Calculated properties

## α-alumina, Zn on the Al site neighboring Ge on the Al site, charge +1, spin 1/2, about C1 symmetry, nucleus: Ge with 6 O at 1.81 to 1.96 Å, part of the defect, 3.22 Å from the atom with the most spin
HSE06 results
quadrupole coupling eQVzz/h of ⁷³Ge: 14.3 MHz
field-gradient asymmetry η: 0.80
net spin on the atom (in its Voronoi cell): 0.000 electrons

## amorphous In-Ga-Zn-O (In:Ga:Zn = 2:1:1), H atom (neighbours Zn at 1.84 Å (which has 4 O), Ga at 1.86 Å (4 O), In at 1.97 Å (5 O); nearest O at 2.46 and 2.58 Å) at an O vacancy holding one H (charge +1; as H on metal; the missing O was bonded to 1 In, 2 Ga and 1 Zn; nearest metals Ga at 1.8 Å, Zn at 1.8 Å, In at 2.2 Å, Ga at 2.9 Å and In at 3.7 Å)
r2SCAN results
remark: such values missed their lab check, which had only other elements; a learned potential made the glass
quadrupole coupling C_Q of ²H: -0.033 MHz
field-gradient asymmetry η: 0.64

## CH3CH2CH2 adsorbed on Al-terminated D023-ZrAl3(110)
rev-vdW-DF2 results
remark: this method missed its lab check
formation energy (against CH4(g) and H2(g)): 1.51 eV

## surface obtained by adding 4.8 N atoms per nm² to bare Mo(110), recoil ejection of MoN from the surface, recoil of 10.92 eV along the outward normal given to the entire MoN group with the ligands it shares with neighbours, 10 Mo–Mo, 1 Mo–N and 2 N–Mo surface bonds, Mo 0.94 Å beneath the top atom, cell area 0.84 nm², 0 K, one trajectory
r²SCAN molecular dynamics results
gain in potential energy (at 143.53 fs): 8.71 eV
gain in potential energy (at 191.17 fs): 8.85 eV

## lone silicon adatom on monolayer WSe₂
transition-state theory on HSE06//r²SCAN+rVV10 with r²SCAN+rVV10's prefactor results
remark: the same calculation in r2SCAN+rVV10 missed its lab check on barriers; assumes that the spin changes freely along the path
rate per path of hopping in the easiest direction (25 °C): 200000 s⁻¹
rate per path of hopping in the easiest direction (100 °C): 4.3e+06 s⁻¹
rate per path of hopping in the easiest direction (250 °C): 1.4e+08 s⁻¹
rate per path of hopping in the easiest direction (400 °C): 9.5e+08 s⁻¹

## bare (110)-oriented tungsten surface, Cl atom (bonded to Si; one of 2 alike) of intact adsorbed Si2Cl6, 0.88 nm⁻² coverage
r²SCAN ΔSCF on r²SCAN+rVV10 geometries results
remark: its lab check passed, but had no case like this; at best metastable, as a reacted form is lower; a charge-transfer final state, so the main line may lie higher
core-level Cl 2p3/2 binding energy (from the Fermi level, calibrated to one measured line): 200.66 eV

## additional O atom in a-W₅₀Si₂₀N₃₀, model-averaged, top saddle of the lowest-energy percolating diffusion path
r2SCAN results
remark: a learned potential made the glass
distance from O to the nearest host atom: 1.75 Å
coordination number of O: 3.7

## zinc blende SiGe in F4̄3m, #216, interstitial Cu atom, ordered compound, not a random alloy, M_tot(q = +1) = 0 μB, M_tot(q = 0) = 1 μB
HSE06 results
transition level above valence band (+1/0): 0.91 eV
transition level below conduction band (+1/0): 0.18 eV

## wurtzite gallium nitride in P6₃mc, #186, Sn on the Ga site neighboring Fe on the Ga site, charge +1, spin 5/2, about Cs symmetry, nucleus: Fe with 4 N at 1.95 to 1.99 Å, part of the defect and with the most spin
PBEsol on HSE06 geometries results
remark: transition-metal guests' couplings missed their lab check; the orbital term is left out, and may be large
isotropic ⁵⁷Fe hyperfine coupling a: -11.1 MHz
axial ⁵⁷Fe hyperfine coupling b (A∥ = a + 2b): 0.04 MHz

## bare rutile SnO2(110), ordered monolayer of the phosphonic acid C6H7O3P (R-PO(OH)2 → RPO3H* + H*, R = phenyl, H* on a surface anion), 3.11 molecules per nm², 2 per cell
rev-vdW-DF2 results
remark: not checked against measurements; sensitive to the slab's thickness; a proton has passed between the heads, so the equation gives their average form
reaction energy per molecule (from the uncoated surface and the gas, negative if favourable): -3.50 eV
reaction energy per area (from the uncoated surface and the gas, negative if favourable): -10.9 eV/nm²

## clean TiN(100), reaction CCTBA → CO* + C11H10Co2O5* (dissociative adsorption), 1.16 nm² supercell
RPBE//r²SCAN+rVV10 results
remark: not checked against measurements; a bond of the adsorbed molecule has already changed
adsorption energy before reaction (negative if bound): 0.54 eV

## HfSiO4 in I41/amd, B on Si's site next to F on O's site, charge -1, spin 1/2, about Cs symmetry, nucleus: O with 1 Si at 1.65 Å and 2 Hf at 2.08 to 2.25 Å, 2.85 Å from the atom with the most spin, mean of 2 alike
PBEsol on HSE06 geometries results
remark: this charge is never the stable one
isotropic ¹⁷O hyperfine coupling a: -45.7 MHz
axial ¹⁷O hyperfine coupling b (A∥ = a + 2b): -5.93 MHz
quadrupole coupling eQVzz/h of ¹⁷O: 2.67 MHz
net spin on the atom (in its Voronoi cell): 0.051 electrons

## a-HfO₂ carrying 6.7 OH nm⁻², 5.0 nm⁻² of which were then replaced by F, recoil ejection of HfF from the surface, 26.71 eV recoil along the outward surface normal applied to HfF as a unit, bridging ligands included, 5 Hf-O and 1 F-Hf surface bonds, Hf 4.36 Å beneath the topmost atom, 1.19 nm² supercell, T = 0 K, single MD trajectory, fragment taken as the kicked atoms with any ligands carried along, less any that detached
r²SCAN molecular dynamics results
remark: may be off, as the trajectory didn't conserve energy well; a learned potential made the glass
force pulling the departing fragment back (at 241.3 fs): 4.74 eV/Å
force pulling the departing fragment back (at 280 fs): -4.76 eV/Å
force pulling the departing fragment back (at 322 fs): -3.46 eV/Å
force pulling the departing fragment back (at 364 fs): 7.92 eV/Å
force pulling the departing fragment back (at 410.5 fs): 0.82 eV/Å

## gaseous CrO2(OiPr)2⁻, doublet, anion of: diisopropoxodioxochromium
ωB97X-D3(BJ) results
shortest Cr-O distance (center to ligand): 1.588 Å
longest Cr-O distance (center to ligand): 1.831 Å
smallest O-Cr-O angle: 97 degrees
largest O-Cr-O angle: 118 degrees

## beta-Ga2O3 in C2/m, Ca on Ga's site next to Ge on Ga's site, in its lowest form at each charge
HSEsol results
remark: not checked against measurements
transition level above valence band (+1/0): 0.44 eV
pressure coefficient of the transition level's height above the valence band (+1/0): 9 meV/GPa
pressure coefficient of the transition level's depth below the conduction band (+1/0): 35 meV/GPa

## O vacancy defect near the interface of an amorphous Al₂O₃ film with a β-Ga₂O₃(2̄01) substrate, within a-Al₂O₃, 3.4 Å beyond interface 1, first shell of 3 Al
HSE06 results
remark: one site in one model; one charge is only metastable; a lower structure may be missing; this method missed its lab check; includes rebonding
vertical level above valence band of β-Ga2O3 (charge +1 to +2): 1.31 eV
relaxation energy after the vertical transition (charge +1 to +2): 3.17 eV
mass-weighted displacement ΔQ between the charge states (+2/+1): 8.5 amu^½ Å

## bare hexagonal La₂O₃(0001), etch step *LaBr2 + HBr(g) → *LaBr2-Br + H (on 1 O), where Br is shared with La (HBr splitting its H-Br bond; once the site has reacted with 2 HBr), cell area 1.20 nm²
HSE06-D3(BJ)//r²SCAN+rVV10 results
remark: not checked against measurements
adsorption energy before reaction (negative if bound): -0.45 eV
reaction energy (from the separated reactants to the product): -2.44 eV

## Ar-doped Σ13 (320)[001] symmetric tilt grain boundary in fcc Cu, solute at the Cu site with the most free volume, 1 atom per 0.69 nm²
r2SCAN results
remark: this method missed its lab check
segregation energy from a substitutional site in bulk Cu (negative if bound): -1.61 eV

## zinc-blende InSb in F-43m, interstitial Ar
DD-RSH-CAM results
remark: a lower state may be missing; this method missed its lab check
only stable charge: 0.00 e

## surface reaction BH₃* → BH₂* + H* over Rh(211) in the presence of 1.7 adsorbed acac groups per nm², 1.78 nm² cell, acac: acetylacetonate
optB88-vdW//rev-vdW-DF2 results
remark: the same calculation in rev-vdW-DF2 missed its lab check on clean surfaces' barriers; any barrier to entering the layer is left out
energy of the transition state relative to the gas-phase reactant: -2.34 eV

## aluminum in Fm3̄m, #225, vacancy-mediated Be diffusion, substituting for Al, as a complex with a vacant Al site
r2SCAN results
magnetic moment of Be (at the transition state): 0 μB
relaxation volume (at the transition state): -6.6 Å³
shortest Be-Al distance (at the transition state): 2.43 Å

## tungsten carbide in P6̄m2, #187, Sb on the C site, chemical-potential range limited by precipitation of the pure elements or by vacancies forming spontaneously, without other compounds as competing phases
r2SCAN results
remark: not checked against measurements
solution energy (W-rich, Sb from bulk Sb): 8.50 eV
solution energy (C-rich, Sb from bulk Sb): 8.96 eV

## Pb adatom on Ta(110)
transition-state theory on r²SCAN+rVV10 results
remark: this method missed its lab check on barriers
rate per path of hopping in the easiest direction (25 °C): 4.8e+09 s⁻¹
rate per path of hopping in the easiest direction (100 °C): 1.3e+10 s⁻¹

## zirconium carbide in Fm3̄m, #225, vacancy-mediated Pt diffusion, substituting for C, as a complex with a vacant C site
r2SCAN results
remark: not checked against measurements
solute-vacancy binding energy (positive if they attract): 0.21 eV

## BN(1L)/In₂Te₃(1L) stack (polar In₂Te₃, α-In₂Se₃ prototype), √3×√3 on 1×1, rotated 30°, polar layer strained to match, dipole switched from pointing away from BN to pointing toward it
optB86b-vdW results
remark: not checked against measurements; sensitive to the choice of valence shells
change in energy: 0.31 meV/Å²

## 4H-SiC substrate with its polar faces covered by nitrided SiO₂, Si atom (bonded to 4 C at 1.87 to 1.96 Å; 2.5 Å from the defect's centre; 0.7 Å into the 4H-SiC from the interface at the Si face (0001) of 4H-SiC) at interstitial H (charge +1; 1.1 Å into the amorphous SiO2 from the interface at the Si face (0001) of 4H-SiC) in a stack
r²SCAN ΔSCF on HSE06 geometries results
remark: atoms' shifts narrowly missed their lab check; one small model of the interface; the frozen core made Si's shifts 12% too large in test molecules
core-level Si 2p binding-energy shift (relative to the mean line inside the 4H-SiC without the defect): 0.67 eV

## monoclinic ZrO2 in P21/c, Be on Zr's site, net spin 0 μB at charge 0 and 1 μB at charge -1, in a metastable form at charge -1
DD-r²SCAN results
remark: it has rearranged away from the named sites; the same atoms are lower as another defect; one charge is never the lowest (negative U); one vibration describes it poorly; the host also self-traps holes; from an extrapolated curve; such barriers missed their lab check, and real ones can be far lower
Marcus capture barrier (hole capture at charge -1): 0.15 eV

## amorphous In-Ga-Zn-O (In:Ga:Zn = 10:1:1), O atom (bonded to 4 In; to 3 In without the defect; 3.44 Å from the defect) at an O vacancy holding one H (charge -1; as H on metal; the missing O was bonded to 3 In and 1 Zn; nearest metals In at 2.1 Å, In at 2.1 Å, Zn at 2.2 Å, In at 2.6 Å and Zn at 3.7 Å)
LAK on r²SCAN geometries results
remark: such values missed their lab check; a learned potential made the glass; it may ionize in a larger cell; metals trap two of the electrons, and in HSE06 such forms are almost never as stable as charge +1
quadrupole coupling C_Q of ¹⁷O: 3.97 MHz

## RuCp2 adsorbed on fluorinated bixbyite In2O3(111), with 10.1 F per nm², molecular adsorbate, areal density 0.56 nm⁻²
rev-vdW-DF2//r²SCAN+rVV10 results
remark: not checked against measurements; the gap nearly closes, so it's sensitive to the cell and method; one of several forms of this termination
adsorption energy (negative if bound): -0.75 eV

## amorphous In-Ga-Zn-O (In:Ga:Zn = 1:4:1), O atom (bonded to 3 Ga; 3.53 Å from the defect) at an O vacancy (charge 0; the missing O was bonded to 2 Ga and 1 Zn; nearest metals Ga at 1.5 Å, Ga at 1.6 Å, Zn at 2.7 Å, Ga at 3.0 Å and Ga at 3.5 Å)
HSE06 on r²SCAN geometries results
remark: such values missed their lab check; a learned potential made the glass
quadrupole coupling C_Q of ¹⁷O: 6.41 MHz

## reaction of SiF₄ with SiH₂Cl₂ to form SiHCl₂SiF₃ and HF in the gas phase
PW6B95-D3(BJ)//ωB97X-D3(BJ) results
remark: not checked against measurements
activation enthalpy at 298 K (from separated reactants, singlet path): 296.1 kJ/mol

## transition state of the gas-phase abstraction V(N(CH3)2)4 + H → V(CH3NCH2)(N(CH3)2)3 + H2, on the triplet surface
ωB97X-D3(BJ) results
C-H distance (breaking bond): 1.24 Å
C-H Mayer bond order (breaking bond): 0.64
H-H distance (forming bond): 1.10 Å
H-H Mayer bond order (forming bond): 0.31